Computed values

We ran r2SCAN+U on NaLiMnO₃ (C2/m, #12) and found that its mean Bader basin volume (Na) is 7.0 Å³, its mean Bader basin volume (Li) is 3.0 Å³, its mean Bader basin volume (Mn) is 6.7 Å³ and its mean Bader basin volume (O) is 13.0 Å³.

When AlSiAs₃ (Pnma, #62) is calculated with DFT (r2SCAN), the nearest neighbours (Si–As) is 2.36 Å and the nearest neighbours (Al–As) is 2.53 Å.

We ran DFT (r2SCAN) on K₄BeO₃ (P1̄, #2) and found that its distance to the next valence band is 0.01 eV.

When Sc₂NiPdBi₂ (Pm, #6) is calculated with DFT (r2SCAN), the electrons per atom (filled shells, Bi 6s) is 1.7, the band centre from the valence band top (filled shells, Bi 6s) is -11.85 eV, the electrons per atom (filled shells, Bi 6p) is 3.8 and the band centre from the valence band top (filled shells, Bi 6p) is -3.53 eV.

We ran r2SCAN+rVV10 shifted to the HSE06 gap on CaYCuTe₃ (Cmcm, #63) and found that its calculated onset above band gap is 0.63 eV, its onset of direct absorption at 10 per μm is 2.77 eV, its direct absorption at 589 nm is 2.3 per μm and its efficiency of an ideal solar cell 0.5 μm thick by direct absorption is 17.4 %.

When Li₄Sn₃V₅O₁₆ (P1, #1) is calculated with r2SCAN+U, the mean Bader charge (Li) is 0.90 e, the mean Bader charge (Sn) is 2.51 e, the mean Bader charge (V) is 2.01 e and the mean Bader charge (O) is -1.32 e.

We ran DFT (r2SCAN) on Pd₃Si (C2/m, #12) and found that its field gradient Vzz (Si) is -1.92 ×10²¹ V/m² and its field gradient's asymmetry (Si) is 0.02.

When the 119Sn Mössbauer spectrum of Bi2SnS4 (C2/m) is calculated with r2SCAN+rVV10, the isomer shift against CaSnO3 or SnO2 (Sn) is 3.92 mm/s, the quadrupole splitting (Sn) is -0.38 mm/s, the field gradient Vzz (Sn) is 4.37 ×10²¹ V/m² and the field gradient's asymmetry (Sn) is 0.61.